- YScMn₂CSi₂(010) surface (space group Cm), film 9.2 angstroms in thickness: r2SCAN meta-GGA mean nearest-neighbour (NN) spacing 2.151 angstrom, film thickness (nucleus to nucleus) 7.638 angstrom, shortest nearest-neighbor distance 1.824 angstrom
- rocksalt NpTe(110) surface, film 10.8 angstroms in thickness: r2SCAN meta-GGA (remark: doubtful) mean density of states in a window of roughly ±0.2 eV centred on EF 0.783 states/eV per atom
- Pt₄Ni₅ (space group C2/m): HSE06 hybrid DFT theoretical E_gap 0.00 eV
- IrPtNi₃Al₅(110) surface (space group P4mm), film 8.2 angstroms in thickness: DFT-LDA (remark: doubtful: it includes the strain energy of another functional's geometry) γ_surf 2.00 J/m^2
- Ta₄Nb₅Rh (space group P4/mmm): r2SCAN+rVV10 (remark: doubtful: it includes the strain energy of another functional's geometry) ΔEf -0.10 eV/atom
- CoIn₈(101̄0) surface (space group P6̄2m), film 20.2 angstroms in thickness: r2SCAN meta-GGA theoretical E_gap 0.00 eV
- RbLi₂SbBr₆(112̄0) surface (space group R3̄), film 10.3 angstroms in thickness: HSE06 hybrid DFT EA 3.56 eV
- LiTl(110) surface (space group Pm3̄m), film 7.2 angstroms in thickness: HSE06 hybrid DFT theoretical E_gap 0.00 eV
- Ti₄Fe₂As₃, slab cut parallel to the (010) plane, thickness ≈ 11 Å, indexed as {10-10} in the underlying hexagonal cell: optPBE-vdW mean density of states in a window of roughly ±0.2 eV centred on EF 0.911 states/eV per atom, spin polarisation in the vicinity of the Fermi level -18.70 %, maximum local spin moment 2.265 μ_B
- Cu₂HPS₄ (space group P1): r2SCAN meta-GGA Debye temperature ΘD from the average sound velocity 372.6 K
- HfGeO₄ (space group C2/c), neutral antisite germanium on the hafnium sublattice, 24-atom simulation cell, with respect to the elemental phases: MACE-MPA-0+D3(BJ) (machine-learned potential) E_f 8.10 eV
- Ru2O5 (space group C2/c), S substituting for O (site 2 of 3), 1 in 20: r2SCAN meta-GGA ΔE_sub 1.26 eV